DFT results

Compound, System, Theory, Remark, "Free surface segregation energy E_seg (bulk Al substitutional reference, most stable site on either fracture surface, exothermic negative) [eV]"
Bi segregated at the Σ9 (221)[1-10] symmetric tilt grain boundary in fcc Al, one impurity atom per 0.96 nm², r2SCAN, not checked against measurements, -2.71